First-principles data

compound; symmetry; system; method; remark; result
orthorhombic antiperovskite Ba3SiO; -; -; r²SCAN+rVV10; -; magnetic moment 0.00 Bohr magnetons per atom
TlSmO2; R-3m; -; r²SCAN; -; average volume per atom 17.9 A^3/atom
delafossite CuScO2; R-3m; -; r²SCAN+rVV10; without LO-TO splitting; highest-frequency Γ mode without LO–TO splitting 707 cm-1
Cs3CdCl5; I4/mcm; -; r²SCAN+rVV10; -; "highest value of the Brillouin figure n⁷p²/(ρv) 209.2 10⁻⁹ m² s/kg; mean refractive index change per unit pressure 34.76 10⁻³ per GPa; maximum stress-optic constant C 5.6 per TPa; maximum acousto-optic figure of merit M2 for longitudinal waves 22.68 10⁻¹⁵ s³/kg"
BeInAlTe4; I-4; -; HSE06; -; calculated band gap 1.74 eV
Ni2CoWO6; R3; -; r²SCAN; the magnetic order is undecided; "largest local moment 2.48 μB; net magnetization 0.34 T; min(E_non-FM) − EFM -14 meV per magnetic atom"
SrCaSi; Pnma; -; DD-RSH-CAM with spin-orbit coupling; -; calculated band gap 0.80 eV
ZrFeSi; Pnma; no spin; r²SCAN; -; "crystal density 6.58 g cm⁻³; cohesion energy 5.63 eV atom⁻¹; total density of states (TDOS) at EF 0.325 per eV per atom"
K2Li2Be3F10; P2/c; -; r²SCAN+rVV10; -; average volume per atom 12.5 A^3/atom
PdPtSe2; Pmmm; -; r²SCAN; -; "crystal density 8.76 g cm⁻³; E_hull (compound itself excluded from the hull) 25 meV/atom; cohesion energy 4.08 eV atom⁻¹"
Hg2TiTe4; I-4; -; r²SCAN+rVV10; -; average volume per atom 33.3 A^3/atom
Ti3Mo2Si3C; P63/mcm; -; r²SCAN; -; "smallest principal value of the plasma frequency tensor 3.18 eV; largest principal value of the plasma frequency tensor 4.12 eV; Fermi velocity (RMS average) 3.64 10⁵ m/s; resistivity scaling figure of merit ρ0 × λ 15.1 10⁻¹⁶ Ω m²; resistivity–mean free path product along the most favorable axis 11.5 10⁻¹⁶ Ω m²; ρλ figure of merit along the least favorable axis 17.9 10⁻¹⁶ Ω m²"
Ti2ZnB2; Cmmm; -; phonons alone in r²SCAN, at 300 K; -; electron λ_mfp (300 K, r2SCAN) 13.1 nm
ScOAt; Pmmn; -; r²SCAN; -; high-frequency relative permittivity 5.19
NpSbO6; R-3; -; PBEsol; -; E_form -1.89 eV atom⁻¹
Rb2NaGaSb2; Ibam; -; an independent-particle absorption spectrum (r²SCAN+rVV10, shifted to G0W0's gap); -; "birefringence at a wavelength of 1064 nm 0.252; index of refraction n for 1064 nm light 2.83; calculated absorption onset relative to the band gap 0.31 eV"